1. hydrolysis of the Si-Si bond in SiH2(SiH3)-SiH3 (a cluster model of silicon) in aqueous solution, 4 further explicit waters, in pure water, direct path with no adduct: DLPNO-CCSD(T)/CBS//B3LYP-D4 plus ωB97M-V/SMD solvation (remark: this method missed its lab check) ΔG_RC relative to isolated reactants (T = 25 °C) 29.6 kJ/mol, Gibbs free energy of the transition state (Si–O formation, Si–Si cleavage and 4 H transfers) relative to the separated reactants at 25 °C 148.8 kJ/mol, ΔG of the product complex vs. separated reactants (25 °C) -33.9 kJ/mol
2. HfF4(100) with a single HfF4 unit added, reaction Hf(OCH3)3* + F* + Si(CH3)3(OCH3)(g) → Hf(OCH3)4* + SiF(CH3)3(g) at the added Hf atom (originally bonded to 6 F), 1.52 nm² cell: r²SCAN+rVV10 (remark: not checked against measurements) reaction energy for uptake of the ligand -0.16 eV
3. hydroxylated monoclinic HfO2(-111), with 2.3 terminal OH and 2.3 bridging OH per nm², band of the O-H stretch of hydrogen-bonded OH bonded to two Hf (3 modes per cell) at the reacting site before the step O-H* + TiCl4 → O-TiCl3* + HCl, 1.3 nm² cell: r²SCAN+rVV10 (remark: such values missed their lab check in r2SCAN+rVV10; rough for a hydrogen-bonded group) fundamental frequency in the Morse oscillator model 2809 cm-1
4. a-InZnO (In:Zn = 5:1), O atom (neighbours In at 2.12 Å (which has 5 O), In at 2.12 Å (6 O), In at 2.18 Å (6 O), Zn at 2.32 Å (5 O)), defect-free, quenched sample 7: r2SCAN meta-GGA (remark: not checked against measurements; a learned potential made the glass) initial-state contribution to the O 1s binding energy shift from the average over O atoms in the defect-free film -0.24 eV
5. vacuum-separated Hf0.5Zr0.5O2 (-111) slab containing 6 cation layers and constructed from the monoclinic structure (space group P21/c), Hf and Zr in alternate planes, bare, doped with 2 Ga for Hf and 1 O vacancy per 44 Å² cell, dopants in the second cation layer: r²SCAN+rVV10 (remark: this method missed its lab check; includes a move of the O vacancy to the surface) segregation energy of Ga from the film's middle, negative if favorable -0.321 eV per Ga
6. O vacancy near the interfaces of ZrO2 over SiO2 on Si(001), 4.7 Å into the amorphous ZrO2 from interface 3, the second interface of SiO2 with ZrO2, at a site bonded to 3 Zr: HSE06 hybrid DFT (remark: one site in one model; a metastable level; this method missed its lab check) +1/0 CTL with respect to the VBM of Si 0.52 eV, E_c − E(+1/0), Si 0.61 eV, (+1/0) charge transition level above the VBM of amorphous ZrO2 3.74 eV, thermodynamic transition level (+1/0), energy below the conduction band minimum of amorphous ZrO2 1.33 eV, (+1/0) charge transition level above the VBM of amorphous SiO2 4.37 eV, thermodynamic transition level (+1/0), energy below the conduction band minimum of amorphous SiO2 3.11 eV
7. bare WC(0001), ending in W, ordered monolayer of the carboxylic acid C9H18O2 (R-COOH → RCOO* + ½ H2, R = octyl), 5.47 molecules per nm², 2 per cell: r²SCAN+rVV10 on rev-vdW-DF2 geometries (remark: not checked against measurements) reaction energy per molecule relative to the uncoated surface and gas-phase molecules (negative = favorable) -2.70 eV, substrate work function before coating 5.15 eV
8. a-SiO2 with 4.1 surface OH sites per nm², band of the antisymmetric Si-O stretch of O bonded to two Si (one mode per cell) at the reacting site before the step O-H* + O-SiMe2(NMe2)* → (O)2SiMe2* + HNMe2 (earlier: SiMe2(NMe2)2 binds at O-H and loses NMe2 as HNMe2), 1.5 nm² cell: DFT (PBEsol) (remark: such values missed their lab check in r2SCAN+rVV10; one small patch, and a learned potential made the glass) harmonic frequency 1028 cm-1
9. otherwise H-terminated Ge(110), band of the bend of GeH bonded to three Ge (4 modes per cell) beside the reacting site before the step Si2H6(g) → Si2H5* + H* (at two bonded surface atoms (bare Ge and bare Ge)), 1.4 nm² cell: r²SCAN+rVV10 harmonic vibrational frequency of the band's lowest mode 569 cm-1, max. harmonic freq. in the band 580 cm-1
10. substitutional N on an O site near the amorphous SiO2/amorphous InGaZnO4 interface, 6.5 Å into the amorphous InGaZnO4 from interface 1: r2SCAN meta-GGA (remark: one site in one model; shallow levels aren't counted; includes a wider rearrangement of the stack; a lower state of another sort isn't counted; a more oxidized form may be more stable) energetically favored charge state with the Fermi level at the top of the valence band of amorphous InGaZnO4 5 e, equilibrium charge state at E_F = E_C in a-InGaZnO4 -1 e
11. Nb2N (diniobium nitride) (No. 162), K diffusion via vacancies, on Nb's site, paired with a vacancy of Nb: r2SCAN meta-GGA (remark: not checked against measurements; activation energies built on it missed their lab check) E_m in the (001) plane 4.61 eV, upper limit on the migration energy for diffusion in all three dimensions 4.84 eV, E_saddle,max (solute hops) − E_min (solute–vacancy pair) 3.96 eV
12. free-standing β-Ga2O3 (-201) slab (C2/m phase) with 6 cation layers, indexed on a 12.2 × 3.0 × 5.8 Å cell, 2×1 cell, with 1 × (O replaced by 2 Cl) on each face per 45 Å² cell: r²SCAN+rVV10 (remark: not checked against measurements) vertical distance from cation layer 1 to cation layer 2, counted from the surface and averaged over the upper and lower faces 1.663 angstrom, vertical distance from cation layer 2 to cation layer 3, counted from the surface and averaged over the upper and lower faces 2.912 angstrom, vertical distance from cation layer 3 to cation layer 4, counted from the surface and averaged over the upper and lower faces 1.847 angstrom
13. a 4-atom Ti cluster on Rh(111), lowest heaped or upright form: DFT (PBEsol) r_min(Ti-Ti) within the cluster 2.70 angstrom, d_min(Rh_surf) 2.34 angstrom, Bader charge transfer from the cluster to the support (positive when the cluster loses electrons) 2.69 e, μ_spin(cluster), Hirshfeld 3.5 Bohr magnetons, cluster–substrate binding energy excluding the relaxation of the detached cluster (positive = bound) 14.33 eV
14. bare SnO2(110) in the rutile structure, ordered monolayer of the phosphonic acid C12H27O3P (R-PO(OH)2 → RPO3H* + H*, R = dodecyl, H* on a surface anion): BEEF-vdW on rev-vdW-DF2 geometries (remark: this kind of calculation missed its lab check; sensitive to the slab's thickness; at one density or more, not every molecule is bonded to the surface; at one density or more, a proton has passed between the heads, so the equation gives their average form; at one density or more, protons moved, so the layer isn't quite the equation's product) grafting density σ with minimum energy per molecule (σ = 2.33, 3.11 or 4.66) 2.33 molecules/nm²
15. a-InGaO (In:Ga = 1:2), In atom (with a share of the trapped electrons; neighbours O at 2.10, 2.38 and 2.54 Å; nearest metal Ga at 3.04 Å; 2.52 Å from the defect) at an O vacancy holding one H (charge -1; as H on metal; the missing O was bonded to 1 In and 3 Ga; nearest metals Ga at 1.7 Å, Ga at 1.9 Å, Ga at 2.2 Å, In at 2.5 Å and Ga at 3.4 Å): HSE06 ΔSCF on r²SCAN geometries (remark: not checked against measurements; a learned potential made the glass; it may ionize in a larger cell; metals trap two of the electrons, and in HSE06 such forms are almost never as stable as charge +1; without the cell's charged background, about 0.2 eV higher per unit of positive charge) ΔE_B(In 3d) with respect to the pristine-film In average -1.21 eV
16. bare tetragonal SrTiO3(001), TiO2-ended, ordered monolayer of the phosphonic acid C18H39O3P (R-PO(OH)2 → RPO3H* + H*, R = octadecyl, H* on a surface anion), 4.95 molecules per nm², 3 per cell: BEEF-vdW on rev-vdW-DF2 geometries (remark: this kind of calculation missed its lab check; such changes were mostly too negative) Φ_coated − Φ_uncoated (step in E_vac at zero band bending) -0.75 eV
17. W2C (ditungsten carbide) (No. 162), Ir diffusion via vacancies, on W's site, paired with a vacancy of W: RPBE on r²SCAN geometries (remark: the same calculation in r2SCAN missed its lab check) activation energy for diffusion with a frozen-in vacancy concentration 2.47 eV
18. tetragonal barium titanate (No. 99), vanadium-for-Ba substitution: r²SCAN with HSE06 band edges (remark: the perfect host is probably unstable at 0 K; this method missed its lab check on levels) zero-phonon line (ZPL) for hole capture at q = +1 1.80 eV, relaxation energy for hole capture in charge state +1 0.92 eV, mean phonon energy of the q → q + 1 hole-capture transition with q = +1 64 meV, lower limit on the Huang–Rhys factor for hole capture by a center of charge +1 14.3, classical hole capture barrier (q = +1) 0.22 eV, PL FWHM (300 K, hole capture, initial charge +1) 0.62 eV
19. hydroxylated α-Al2O3(0001) with 15.3 bridging OH/nm², reaction O-H* + (O)2AlMe* → (O)3Al* + CH4 (later ligand exchange; following O-H* + AlMe3 → O-AlMe2* + CH4 and then O-H* + O-AlMe2* → (O)2AlMe* + CH4; the grafted Al is bonded to two O and one OH of the surface), 1.37 nm² cell: r²SCAN+rVV10 transition-state interatomic distance of the H–C bond made in the reaction 1.46 angstrom, TS bond length of the O–H bond that is cleaved 1.23 angstrom, TS bond length of the Al–C bond that is cleaved 2.11 angstrom, lower-bound estimate of the transition structure's imaginary frequency 1279 cm-1
20. porous organosilicate glass (SiCOH) with two methyl groups to three Si (modelled as Si27C18O45H54), reaction Si-CH3 + H2S → Si-SH + CH4 of one molecule with one Si-CH3 bond, at one 1.84 Å bond picked as typical, with the attacked Si bonded to O at 1.62, O at 1.62, O at 1.64 and C at 1.84 Å, and the leaving C to H at 1.09, H at 1.09, H at 1.09 and Si at 1.84 Å at angles of 111°, 111° and 111° to the bond: r²SCAN on r²SCAN+rVV10 geometries (remark: barely checked against measurements; the glass is a bond-switching model; probably about 0.2 eV too low, to judge by coupled cluster on molecules) transition-state energy relative to the gas-phase molecule and pristine glass 2.45 eV, ΔE‡ relative to the molecule's lowest minimum beside the bond 2.59 eV
21. reaction Ir(EtCp)(cod)* + O* → Ir(EtCp)* + cyclo[CH(O)CH2CH2CHCHCH2CH2CH]* on Ir(100), cod: 1,5-cyclooctadiene: rev-vdW-DF2 (remark: this method missed its lab check; the path may rise further; only an estimate, as no saddle converged) transition-state energy relative to the separately adsorbed reactants 0.74 eV
22. a-In2O3, O atom (neighbours In at 2.05 Å (which has 4 O), In at 2.09 Å (5 O), In at 2.10 Å (6 O); 2.91 Å from the defect) at an O vacancy (charge 0; the missing O was bonded to 4 In; nearest metals In at 1.9 Å, In at 2.1 Å, In at 2.3 Å, In at 2.8 Å and In at 3.9 Å): r²SCAN ΔSCF (remark: not checked against measurements; a learned potential made the glass; the structure isn't a minimum in HSE06; it may ionize in a larger cell) ΔE_B(O 1s) with respect to the pristine-film O average -0.20 eV
23. NO adsorbed on Si/Ti-terminated Ti5Si3(0001): RPBE//rev-vdW-DF2 (remark: the same calculation in rev-vdW-DF2 missed its lab check; the program warned about an electronic state) E_ads (negative if bound) -3.68 eV, E_form (ref. NH3(g), H2O(g), H2(g)) 0.41 eV
24. a-InGaO (In:Ga = 1:1), In atom (neighbours O at 2.11, 2.13, 2.13, 2.18, 2.31 and 2.35 Å; nearest metal Ga at 3.09 Å), defect-free, quenched sample 6: r²SCAN ΔSCF (remark: not checked against measurements; a learned potential made the glass) ΔE_B(In 3d) with respect to the pristine-film In average -0.32 eV